Calculated properties

Within r2SCAN ΔSCF on r2SCAN+rVV10 geometries, a surface O atom (bonded to Si, and to Sn of the adsorbate; 0.3 Å below the adsorbate-free surface's top heavy atom) beside the adsorbed product of the step Sn-O-H* + Hf(NMe2)4 → Sn-O-Hf(NMe2)3* + HNMe2 (earlier: SnCl4 binds at O-H and loses Cl as HCl, then H2O replaces the grafted group's Cl with OH, releasing HCl (three times)) on α-cristobalite SiO2(101) with 4.9 single silanols per nm² (coverage 0.61 per nm²) (remark: its lab check passed, but had no case like this; the product may have lower forms) is found to have an O 1s BE (vs. E_vac of the adsorbate-free surface, one-point calibration to experiment) of 536.79 eV, an O 1s chemical shift referenced to the substrate's own O 1s line of -1.19 eV, an initial-state contribution to the substrate-referenced oxygen 1s binding-energy shift of -0.57 eV and a final-state contribution to the O 1s core-level shift relative to the substrate peak of -0.62 eV.